Calculated properties

We ran DFT (PBEsol) on ordered Rb0.75K0.25I (Cmmm) and found that its hole effective mass (harmonic mean over directions) is 1.034 m0, its G_Hill is 5.46 GPa, its Hill Young's modulus EH is 14.11 GPa, its Poisson's ratio (Voigt–Reuss–Hill average) is 0.292 and its longitudinal wave velocity of the polycrystalline aggregate is 2.293 km/s. We ran r2SCAN meta-GGA on Au3NbTe4 (P-43m) and found that its hole effective mass (harmonic mean over directions) is 0.305 m0. We ran WC on Ba5Bi2O2 (P4/mmm) (remark: doubtful: the gap is so narrow that the bands may be inverted) and found that its hole effective mass (harmonic mean over directions) is 0.149 m0. We ran HSE06 hybrid DFT on AuInS2 (R-3m) (remark: doubtful) and found that its hole effective mass (harmonic mean over directions) is 0.590 m0.